Computed values

crystal & space group & case & functional & remark & activation barrier for capture of a hole at charge 0, Marcus model [eV] \\
\hline
4H-SiC & P63mc & Sc on Si's site next to vanadium (V, which isn't a vacancy) on Si's site, on the quasi-cubic site of Si and the quasi-cubic site of Si, net spin 1 μB at charge +1 and 0 μB at charge 0, in a metastable form at charge 0 & r2SCAN meta-GGA & one charge would lose its carrier to a band; from an extrapolated curve; such barriers missed their lab check, and real ones can be far lower & 0.16 \\